compound; case; functional; remark; surface-normal component of the infrared intensity per cell [km/mol]
β-Si3N4(0001) with 6.0 NH2 and 6.0 NH per nm²; "band of the C-C stretch of CH3 bonded to C (mixed with the wag of CH2 bonded to C and Si; one mode per cell) at the reacting site after the step N-H* + Si(nPr)Cl3 → N-Si(nPr)Cl2* + HCl, 1.5 nm² cell"; rev-vdW-DF2; "not checked against measurements; the product may have lower forms"; 0.0